Q: What does HSE06 on r2SCAN geometries give for an O atom (bonded to 3 In and 1 Ga; 3.03 Å from the defect) at an O vacancy holding one H (charge -1; as H on metal; the missing O was bonded to 2 In and 1 Ga; nearest metals Zn at 1.7 Å, In at 2.0 Å, In at 2.5 Å, Zn at 3.0 Å and Ga at 3.5 Å) in a-InGaZnO$_4$ obtained at a quenching rate of 270 K ps⁻¹ (remark: such values missed their lab check; a learned potential made the glass; it may ionize in a larger cell; metals trap two of the electrons, and in HSE06 such forms are almost never as stable as charge +1)?
A: The ¹⁷O C_Q is -2.50 MHz.